First-principles data

A free-standing 2.88 nm thick (101) film of Al3Ti (space group I4/mmm) (D022 structure, 33 atomic layers, both faces Al-terminated and cut 0.87 Å above the next Al layer) was studied in r2SCAN, where its separation of atomic planes 1 and 2 from the top after relaxation equals 0.716 Å, its separation of atomic planes 2 and 3 from the top after relaxation equals 0.840 Å and its separation of atomic planes 3 and 4 from the top after relaxation equals 0.953 Å.

an Sn atom dissolved interstitially in amorphous Ta₂O₅ (defect charge +2, ensemble average over cells) was studied in DD-PBE0 on r2SCAN geometries (remark: not checked against measurements; a learned potential made the glass), where its barrier for 10 Å migration out of its deepest site equals 2.79 eV.

interstitial H in amorphous InGaZnO₄ (cooling rate of 3 × 10¹² K/s) (charge +1, H bonded to an O whose neighbours are Ga at 1.94 Å, In at 2.29 Å, In at 2.62 Å, next O at 2.2 Å from the H) was studied in r2SCAN (remark: a learned potential made the glass; this method's wavenumbers just missed their lab check), where its O-H stretching mode frequency (harmonic) equals 3639 cm^-1, its r(O–H) equals 0.972 Å and its Bader charge on H equals 0.59 e.

Within HSE06 ΔSCF on r2SCAN geometries, a Ga atom (with a share of the trapped electrons; neighbours O at 1.85, 1.87 and 2.06 Å; nearest metal Ga at 2.47 Å; 1.79 Å from the defect) at an O vacancy holding one H (charge -1; as H on metal; the missing O was bonded to 1 In, 2 Ga and 1 Zn; nearest metals Ga at 1.6 Å, Ga at 1.8 Å, Zn at 2.5 Å, In at 2.8 Å and Ga at 3.3 Å) in amorphous InGaZnO_x (In/Ga/Zn molar ratio 2/3/1) (remark: not checked against measurements; a learned potential made the glass; metals trap two of the electrons, and in HSE06 such forms are almost never as stable as charge +1; without the cell's charged background, about 0.2 eV higher per unit of positive charge) is found to have a Ga 2p chemical shift in binding energy, referenced to the average of all Ga sites in the defect-free film of -0.40 eV.

Mn on Ga's site next to a vacancy of Ga in wurtzite GaN (space group P63mc) (charge 0, spin 5/2, about Cs symmetry, nucleus: Mn with 4 N at 1.72 to 1.98 Å, part of the defect and with the most spin) was studied in PBEsol on HSE06 geometries (remark: not checked against measurements; may be spin-contaminated; not a gapped ground state in this method), where its CQ(⁵⁵Mn) equals 58.3 MHz.

the aqueous GaCl₂(H₂O)-OGa(OH)₂(H₂O) + HF + H₃O⁺ reaction (Ga–O cleavage, Ga₂O₃ cluster model) (with 3 extra waters treated explicitly, 1 mol L⁻¹ preassembled etchant, metal first coordinates the incoming group) was studied in ωB97M-V/SMD//B3LYP-D4 (remark: this method missed its lab check; rough, as its top isn't a saddle; the metal has fewer neighbors than in many solids, so may react far more easily than its film; the metal may hold too few waters; ωB97M-V's barriers on metals are below measured ones; forms with a further bridge, which can be much lower, were left out), where its Gibbs free energy barrier at 25 °C (largest rise from the reactants or any preceding minimum) equals 23.5 kJ mol⁻¹ and its log10(k_Eyring/s⁻¹) per bond at 25 °C with 1 mol/L pre-associated etchant equals 8.7.

Ca on Y's site next to Ge on Y's site in cubic Y2O3 (space group Ia-3) (charge 0, on the Y site with 6 O at 2.25 to 2.33 Å) was studied in r2SCAN (remark: such values missed their lab check), where its ΔEB(O 1s) w.r.t. perfect bulk (initial-state approx., 1 atom, 1.0 Å from defect center) equals 0.82 eV, its ΔEB(O 1s) w.r.t. perfect bulk (initial-state approx., 1 atom, 2.6 Å from defect center) equals 1.01 eV, its initial-state O 1s BE shift vs. pristine bulk (one atom at 2.7 Å from the defect center, lower-valued of 2 distinct environments there) equals -0.26 eV, its initial-state ΔEB(O 1s) w.r.t. perfect crystal (one atom at r = 2.7 Å from defect center, higher-valued of 2 site types at this r) equals 1.01 eV, its ΔEB(O 1s) w.r.t. perfect bulk (initial-state approx., 1 atom, 2.9 Å from defect center) equals -0.31 eV and its ΔEB(O 1s) w.r.t. perfect bulk (initial-state approx., 1 atom, 3.0 Å from defect center) equals -0.22 eV.

An ordered monolayer of the amine C12H27N (R-NH2 → RNH2*, R = dodecyl) on adsorbate-free Nb(110) surface (packing density 5.21 molecules/nm², 2 per supercell) was studied in BEEF-vdW on rev-vdW-DF2 geometries (remark: not checked against measurements), where its ΔE_rxn per molecule (vs uncoated surface + gas, negative if favourable) equals -1.35 eV and its work function of the unfunctionalized surface equals 4.68 eV.

A surface Cu atom (bonded to 7 Cu, and to N of the adsorbate; 0.1 Å above the adsorbate-free surface's top heavy atom; one of 2 alike) beside the adsorbed product of the step NH3 → NH2* + H* (NH3 dissociates at a bond to H) on bare Cu(110) (coverage 0.93 per nm²) was studied in r2SCAN on r2SCAN+rVV10 geometries (remark: the product may have lower forms), where its Bader charge on Cu in the ground state equals 0.23 e and its Cu Bader charge (core-hole state, incl. hole charge) equals 0.71 e.

Within DD-r2SCAN, Cr on Mg's site in MgO (space group Fm-3m) (net spin 3 μB at charge +1 and 4 μB at charge 0) is found to have an E(0/+) - E_VBM of 5.44 eV and an E_CBM - E(0/+) of 3.19 eV.

Within HSE06, Coᵢ in As2 Se3 (space group C2/m) (remark: a lower state may be missing; a charge may not be stable; this method missed its lab check) is found to have a q_min (lowest stable charge state) of -1 e.

The band of the bend of NH bonded to two Si (mixed with the torsion of NH2 bonded to Si; the lower in wavenumber of 2 such; one mode per cell) at the reacting site before the step N-H* + N-HfCl3* → (N)2HfCl2* + HCl (earlier: HfCl4 binds at N-H and loses Cl as HCl) on β-Si₃N₄(0001) (NH₂: 6.0 nm⁻², NH: 6.0 nm⁻²) (cell area 1.5 nm²) was studied in PBEsol (remark: not checked against measurements; rough, from few k-points), where its IR intensity per cell summed over both in-plane directions equals 23 km/mol.

Within PBE0-D3(BJ)/SMD//B3LYP-D4 with 12 explicit outer waters, the deprotonation of [Sn(C₆H₅N₃)(H₂O)₃]²⁺ in water to give [Sn(C₆H₅N₃)(OH)(H₂O)₂]⁺ and H⁺ (ligand, in any protonation state: benzotriazole) (remark: the same calculation in ωB97M-V/SMD missed its lab check; the method's mean absolute error on like measurements is 2.2 log units) is found to have an acidity constant pK_a at 25 °C of 3.7.

an unbroken Si-O bond near the Si₄O₅N₂-on-Si(001) interface (1.4 Å into the amorphous Si4O5N2 from interface 1, total charge 0, reaction: among the atoms of Si-O + HF, a step that breaks F-H and forms Si-F and O-H) was studied in HSE06 (remark: one path at one site in one model; not checked against measurements), where its energy of the final state relative to the initial state equals 0.59 eV.

Within r2SCAN, a Ge dangling bond (backed by two Si and one Ge) near the interface of SiO2 on relaxed Si0.5Ge0.5(001) (0.5 Å into the Si0.5Ge0.5 from interface 2, total charge 0, reaction: Ge• + H2 → Ge-H + H) (remark: one path at one site in one model; the same calculation in HSE06 missed its lab check) is found to have a ΔE_rxn (separated reactants → separated products) of 1.35 eV.

Within r2SCAN, an Ru atom dissolved interstitially in amorphous SrTiO₃ (for q = +4, averaged over cells with only the lowest-energy site of each counted) (remark: this method missed its lab check; a learned potential made the glass) is found to have a d_min(Ru–X), X = any neighbouring atom of 1.85 Å.

Ir replacing Co at the 1/3⟨11-20⟩(0001) edge dislocation in Co (space group P6₃/mmc) (dislocation with 1/3⟨11-20⟩ Burgers vector on the (0001) slip plane, line parallel to ⟨1-100⟩, supercell length 8.7 Å per defect along the line) was studied in RPBE (remark: the same calculation in r2SCAN missed its lab check in other metals), where its binding energy to the dislocation (positive = attractive) equals 0.20 eV.

The reaction Hf(tfac)2* + F* + Htfac(g) → Hf(tfac)3* + HF(g) (tfac = trifluoroacetylacetonate) at a top Hf atom (originally bonded to 6 F; already out on the surface, 6.3 Å from its lattice site) on fluorinated (1̄11)-oriented slab of monoclinic HfO₂ with 18.3 × 10¹⁴ fluorine atoms per cm² (for a reconstructed variant of the surface, lateral cell area 1.31 nm²) was studied in RPBE//r2SCAN+rVV10 (remark: not checked against measurements; a state may be metastable; crowded by its periodic images; the surface has many rebuilt forms, and lower ones may exist; the surface is metastable, as it has a lower form), where its ΔE_uptake of the ligand equals 1.75 eV.

Within transition-state theory on r2SCAN+rVV10, the etch step (*Ge)2(*GeH)GeBr + HF(g) → (*Ge)2GeBrF + *GeH2 (HF breaking the Ge-Ge dimer bond) on hydrogen-passivated Ge(100)-2×1 surface with one hydrogen atom on each dimer atom (1.28 nm² surface cell) (remark: this method missed its lab check on barriers) is found to have a log₁₀ of the barrier-crossing rate (s⁻¹ per free site) from the gas phase at 25 °C and 1 Torr of -16.4, a log₁₀ of the barrier-crossing rate (s⁻¹ per free site) from the gas phase at 250 °C and 1 Torr of -8.0, a log₁₀ of the barrier-crossing rate (s⁻¹ per free site) from the gas phase at 600 °C and 1 Torr of -3.4, a log₁₀[k(25 °C)/s⁻¹] for reaction from the adsorbed complex of -12.7, a log₁₀[k(250 °C)/s⁻¹] for reaction from the adsorbed complex of -1.9 and a log₁₀[k(600 °C)/s⁻¹] for reaction from the adsorbed complex of 3.8.

Within r2SCAN, a Zn atom (bonded to 4 O; 3.53 Å from the defect) at an O vacancy holding one H (charge +1; as H on metal; the missing O was bonded to 1 In and 3 Zn; nearest metals Zn at 2.0 Å, Zn at 2.1 Å, In at 2.4 Å, Zn at 2.8 Å and Zn at 3.4 Å) in amorphous indium zinc oxide with an atomic In:Zn ratio of 1:3 (remark: such values missed their lab check; a learned potential made the glass) is found to have a C_Q(⁶⁷Zn) of 16.3 MHz and an electric field gradient asymmetry parameter of 0.86.

the elementary step Ru(CO)₅* + O* → Ru(CO)₄* + CO₂* on Ru(0001) was studied in optB88-vdW//rev-vdW-DF2 (remark: this method puts whole depositions too far uphill; a ligand is bound by another atom than usual), where its reaction energy E_rxn, non-interacting separate adsorbates equals 1.26 eV.

An O atom (bonded to 2 Ga and 1 Zn; 2.65 Å from the defect) at interstitial H (charge -1; as a hydroxyl; nearest metals Zn at 2.5 Å, Ga at 2.5 Å, Zn at 2.6 Å, Ga at 2.8 Å and Ga at 3.0 Å) in amorphous gallium zinc oxide with an atomic Ga:Zn ratio of 5:1 was studied in LAK on r2SCAN geometries (remark: such values missed their lab check; a learned potential made the glass; metals trap two of the electrons), where its oxygen-17 quadrupolar coupling C_Q equals 5.20 MHz.

Within rev-vdW-DF2, the reaction Si2H6* → 2 SiH3* on Si-terminated PtSi(011) (axes b < a < c) precovered with 6.3 Cl per nm² (1.58 nm² cell) (remark: not checked against measurements; the surface itself rearranges) is found to have a reaction energy E_rxn, non-interacting separate adsorbates of -0.41 eV.

Within HISS, O_i near the o-Hf₀.₅Zr₀.₅O₂(100)/a-SiO₂ interface (0.5 Å into amorphous SiO₂ from interface 2, bonded to 1 O + 1 Zr at charge 0 and to 1 Hf + 1 Si + 1 Zr at charge -2) (remark: one site in one model; the defect moves or rebonds away from this site; the same calculation in HSE06 missed its lab check) is found to have an effective electron correlation energy, U_eff, of the defect in charge state -1 of 0.08 eV.